Computed values

Mg4BiSbN6 (space group Cm) by B3LYP → calculated min. direct gap 2.441 eV